Calculations on the reaction O-SiH(NMe2)2* → O-SiH(NMeCH2)* + HNMe2 (hydrogen transfer between ligands; following O-H* + SiH(NMe2)3 → O-SiH(NMe2)2* + HNMe2; the grafted Si is bonded to one O of the surface) on SiO₂(101) surface (α-cristobalite) bearing 4.9 OH/nm² as single silanols (1.63 nm² cell) with RPBE//r2SCAN+rVV10 (remark: not checked against measurements; a lower path may exist) yield an activation barrier of 2.54 eV. With HSE06-D3(BJ)//r2SCAN+rVV10, we obtain for the reaction SiH3Cl(g) → SiH3* + Cl* (dissociative adsorption) at two neighbouring rebonded atoms at a step's foot (bare Si and bare Si) on stepped silicon (001)-(2×1) surface, rebonded SB edge structure, all other surface sites capped by H (4.73 nm² cell) (remark: r2SCAN+rVV10 missed its lab check on barriers) a forward reaction barrier from the adsorbed state of 0.10 eV, a transition state energy with respect to the isolated reactants of -0.32 eV, a reverse barrier of 2.40 eV and a ΔE‡_overall, largest rise from any state to a subsequent one of 0.10 eV.